r2SCAN meta-GGA run on CoPS (P21/c) finished: formation energy = -0.63 eV/atom
GGA-PBEsol run on PbHgSeTe (P3m1, no. 156) finished: formation energy = -0.14 eV/atom
GAM run on Ta₃MoN₂ (P3̄m1, no. 164), P-3m1 order with 25% unlike pairs (remark: doubtful: it includes the strain energy of another functional's geometry) finished: formation energy = -0.18 eV/atom
PET-OMAD-S (machine-learned potential) run on Pt2Cu (Fd-3m) finished: formation energy = 0.27 eV/atom